Compound & Theory & Remark & Formation energy when neutral (from hcp Re and bcc Mo) [eV] \\
\hline
single Re-for-Mo substitution in a freestanding 2H-MoS2 monolayer strained in plane to ε_xx = ε_yy = −2% & r²SCAN+rVV10 & not checked against measurements & 2.00 \\